{"compound": "an extra Ti atom in amorphous Si4O5N2", "system": "mean over cells' lowest sites", "method": "PBEsol on r2SCAN geometries", "remark": "not checked against measurements; a learned potential made the glass; charge or spin leaves the guest in some cells; an electronic state is unsure", "E(3+/2+) - E_VBM [eV]": 0.19, "E(2+/1+) - E_VBM [eV]": 0.87}
{"compound": "cubic BAs", "space_group": "F-43m", "system": "As on B's site, net spin 1 μB at charge +1 and 0 μB at charge 0", "method": "HSE06", "E(1+/0) - E_VBM [eV]": 1.29, "E_CBM - E(1+/0) [eV]": 0.53}